ordered In0.5Ga0.5N (P3m1), (11-20) slab, thickness t = 8.4 Å; PBE+D3(BJ) (remark: doubtful: it includes the strain energy of another functional's geometry); surface energy γ: 1.59 J/m²